Calculated properties

At the r2SCAN+rVV10 level, fluorinated α-Al$_2$O$_3$(0001) (15.3 bridging F/nm²) after adsorption of 4.4 HF/nm² (surface area of 1.37 nm² per cell) (remark: a rebuilt layer, which a real surface needn't reach) shows a pre-modification mean Bader charge, lifted surface Al bonded to 3 added F of 2.62 e, a ⟨q$_{Bader}$⟩ after modification, lifted surface Al bonded to 3 added F of 2.65 e, a mean length of the intact back bonds to F before the modification (lifted surface Al bonded to 3 F of the added atoms) of 1.757 Å and a mean length of the intact back bonds to F after the modification (lifted surface Al bonded to 3 F of the added atoms) of 1.830 Å.